{"formula": "SrNi3Ge2", "sg": "P63/mmc", "case": "r2SCAN structure", "xc": "LAK + Boltzmann transport with a constant mean free path", "remark": "the same calculation in r2SCAN missed its lab check; so anisotropic that a polycrystal's value can lie far from the mean", "normal Hall coefficient at 295 K (low field along a, negative for n-type conduction) [×10⁻¹⁰ m³/C]": 4.23, "R_H (ordinary, B → 0, B ∥ c, T = 295 K, negative if electron-like) [×10⁻¹⁰ m³/C]": 0.516, "direction-averaged ordinary low-field Hall coefficient R_H at 295 K (negative for electrons) [×10⁻¹⁰ m³/C]": 2.99}
{"formula": "gas-phase reaction Ta(OH)2 → Ta(OH) + OH", "xc": "ωB97M(2)//PBE0-D3(BJ)", "remark": "not checked against measurements; a ground state's spin is unsure; spin-orbit coupling is treated only roughly", "bond dissociation enthalpy at 298 K [kJ/mol]": 568.4}
{"formula": "gas-phase reaction between Al(CH3)2Cl and SiCl2 yielding the insertion product Al(SiCl3)(CH3)2", "xc": "ωB97X-D3(BJ)", "interatomic distance of the former Al–Cl bond in the product [Å]": 3.76, "Mayer's bond order for the ruptured aluminum-chlorine bond in the reaction product": 0.04, "new Al–Si bond length in the product [Å]": 2.44, "BO_Mayer(Al–Si) of the new bond in the product": 0.79, "new Si–Cl bond length in the product [Å]": 2.06, "BO_Mayer(Si–Cl) of the new bond in the product": 1.15}
{"formula": "Cl⁻ production by DEA to gas-phase BHCl2 with BHCl as the neutral fragment", "xc": "B2GP-PLYP-D3(BJ)//ωB97X-D3(BJ)", "remark": "not checked against measurements", "0 K thermochemical threshold energy [eV]": 1.63}